Calculated properties

the (110) surface of cubic (Fm-3m) ZrO2 (bare, lowest termination found) was studied in r2SCAN+rVV10 (remark: not checked against measurements; keeps its phase only while its symmetry is held), where its surface energy equals 1.76 J/m².